Computed values

compound & space group & case & method & remark & result \\
\hline
BaLa3In2 & Pmc21 & - & DFT (r2SCAN) & - & lattice parameter a 5.668 Å; unit-cell edge length b 10.09 Å; c 7.310 Å \\
trigonal intermetallic Ba$_{2}$MgSn$_{6}$(10$\bar{1}$0) slab & P$\bar{3}$m1, #164 & 18.0 Å film & hybrid DFT (HSE06) & - & E$_{vac}$ − E$_{F}$ 2.84 eV \\
orthorhombic yttrium gold telluride Y$_{7}$Au$_{2}$Te$_{2}$ & Imm2, #44 & neutral V$_{Y}$ defect (next to 3 Te), 33-atom cell, from the pure elements & hybrid DFT (HSE06) & doubtful: it includes the strain energy of another functional's geometry & ΔE$_{f}$ 2.31 eV \\
SnGe12Si3 & P3m1 & As substituting for Si (site 2 of 3), 1 in 9 & r2SCAN+rVV10 & doubtful: it includes the strain energy of another functional's geometry & energy of substitution 0.50 eV \\
trigonal Ta$_{2}$MnS$_{4}$Se$_{2}$ & P3m1, #156 & Zr$_{Ta}$ defect (site 1 of 2), 1 in 8 & hybrid DFT (HSE06) & not the ground state & density of states within about 0.4 eV of the Fermi energy 0.263 states/eV per atom; DOS spin polarization near E$_{F}$ 18.30 %; net spin magnetization integrated over the cell 15.93 μ_B; largest on-site spin moment 3.765 μ_B \\
orthorhombic WTiGe$_{2}$Si$_{2}$ & F222, #22 & - & hybrid DFT (HSE06) & - & calculated VBM–CBM gap 0.00 eV \\
lead zirconium fluoride PbZrF$_{6}$ & - & (110) slab, about 9 Å thick, with Cl for the outermost F & DFT (LDA) & - & calculated VBM–CBM gap 3.82 eV \\
monoclinic V$_{2}$Ti$_{6}$CN$_{3}$ & Cm, #8 & P$_{N}$ defect (site 2 of 3), 16.7% P & hybrid DFT (HSE06) & - & density of states within about 0.4 eV of the Fermi energy 0.413 states/eV per atom \\
rhombohedral ordered MoS$_{1.5}$Se$_{0.5}$ & R3m, #160 & - & r2SCAN+D3(BJ) & - & lattice parameter a 3.203 Å; c 74.81 Å \\
rhombohedral intermetallic Ir$_{3}$Co$_{4}$ & R3m, #160 & - & MACE-MPA-0 (machine-learned potential) & - & elastic stiffness c44 103.0 GPa; ν (Hill average) 0.283; isotropic aggregate V$_{P}$ 5.440 km/s; aggregate shear-wave velocity V$_{S}$ 2.990 km/s; θ$_{D}$ from the mean sound velocity 424.2 K \\
Hf4C3N & P4/mmm & (110) surface, 6.9 Å film & hybrid DFT (HSE06) & doubtful: it includes the strain energy of another functional's geometry & E$_{surf}$ 1.81 J m-2 \\
Ti4MnIr & - & (110) film, about 8 Å thick, with Co for the outermost Ir & DFT-PBEsol & - & mean nearest-neighbor separation 2.445 Å; thickness d from the bottommost to the topmost atom 6.406 Å; substituent–host NN distance in the slab 2.415 Å \\
YScInN3 & P2/m & P substituting for N (next to 3 In, 1 Sc and 2 Y), 1 in 12 & MACE-MPA-0 (machine-learned potential) & - & energy of substitution 1.04 eV \\
tetragonal ordered LiCl$_{0.5}$Br$_{0.5}$ & P$\bar{4}$m2, #115 & - & hybrid DFT (HSE06) & - & calculated width of the largest electronic gap close to E$_{F}$ 6.495 eV; calculated E$_{gap}$ (HOMO-LUMO) 6.495 eV \\
trigonal molybdenum chromium nitride Mo$_{7}$CrN$_{8}$ & P3m1, #156 & - & hybrid DFT (HSE06) & - & density of states within about 0.4 eV of the Fermi energy 0.283 states/eV per atom \\
tetragonal intermetallic FeIr$_{2}$Rh & I4/mmm, #139 & - & hybrid DFT (HSE06) & - & density of states within about 0.2 eV of the Fermi energy 0.528 states/eV per atom; DOS spin polarization near E$_{F}$ -6.97 %; largest on-site spin moment 3.571 μ_B \\
tetragonal intermetallic FeIr$_{4}$Al$_{3}$ & P4/mmm, #123 & neutral Fe$_{Al}$ defect (site 3 of 3), 32-atom cell & rVV10 & - & density of states within about 0.4 eV of the Fermi energy 0.704 states/eV per atom; DOS spin polarization near E$_{F}$ -65.36 %; net spin magnetization integrated over the cell 21.23 μ_B; largest on-site spin moment 3.094 μ_B \\
orthorhombic intermetallic Y$_{5}$Rh$_{2}$Au & Fmmm, #69 & Cd$_{Au}$ defect, 1 in 4 & hybrid DFT (HSE06) & - & energy of substitution 1.10 eV \\
orthorhombic calcium scandium hafnium nitride CaScHf$_{2}$N$_{4}$(110) slab & Imma, #74 & 6.9 Å film & hybrid DFT (HSE06) & - & density of states within about 0.2 eV of the Fermi energy 0.191 states/eV per atom \\
orthorhombic intermetallic AgCu$_{6}$(100) slab & Immm, #71 & 5.3 Å film & EAM (force field) & - & E$_{surf}$ 1.36 J m-2 \\
tetragonal intermetallic Ni$_{4}$Al(001) slab & I4/m, #87 & 7.1 Å film & DFT (r2SCAN) & - & density of states within about 0.2 eV of the Fermi energy 1.535 states/eV per atom \\
Ta3Al2C & P4132 & Si substituting for Al, 1 in 8 & rSCAN & doubtful: it includes the strain energy of another functional's geometry & energy of substitution 0.37 eV \\
monoclinic barium platinum sulfide Ba$_{6}$PtS$_{5}$ & C2/m, #12 & Cl$_{S}$ defect (site 3 of 3), 1 in 15 & HSEsol & - & calculated width of the largest electronic gap close to E$_{F}$ 3.021 eV; net spin magnetization integrated over the cell 1 μ_B; largest on-site spin moment 0.026 μ_B \\
orthorhombic barium lanthanum telluride Ba$_{3}$LaTe$_{4}$ & Cmmm, #65 & Ca$_{Ba}$ defect (site 1 of 2), 1 in 12 & PET-MAD-S 1.6 (machine-learned potential) & - & energy of substitution 1.07 eV \\